First-principles data

Calculations on Ba2AuZnN (P21/m) with r²SCAN+rVV10 yield a number of 5p electrons per barium atom in filled states of 6.0, an E_F-referenced center of mass of the occupied Ba 5p partial DOS of -13.75 eV, a number of 5d electrons per gold atom in filled states of 9.8, an E_F-referenced center of mass of the occupied Au 5d partial DOS of -4.77 eV, a number of 3d electrons per zinc atom in filled states of 10 and an E_F-referenced center of mass of the occupied Zn 3d partial DOS of -7.48 eV. With r²SCAN+U, we obtain for Ag2Ni2RhO6 (C2/m) a number of 4d electrons per silver atom in filled states of 9.7, an E_F-referenced center of mass of the occupied Ag 4d partial DOS of -3.36 eV, a number of 3d electrons per nickel atom in filled states of 8.1, an E_F-referenced center of mass of the occupied Ni 3d partial DOS of -3.60 eV, a number of 4d electrons per rhodium atom in filled states of 7.0 and an E_F-referenced center of mass of the occupied Rh 4d partial DOS of -3.19 eV. Calculations on K2PtAs2Se6 (P-3) with r²SCAN+rVV10 yield a number of 4p electrons per arsenic atom in filled states of 2.9, a number of 4p electrons per selenium atom in filled states of 4.5 and a Se 4p-band center vs. VBM (occupied states) of -2.72 eV. With r2SCAN, we obtain for DyCo2Ge2 (I4/mmm) a number of 4p electrons per germanium atom in filled states of 3.1 and an E_F-referenced center of mass of the occupied Ge 4p partial DOS of -3.62 eV.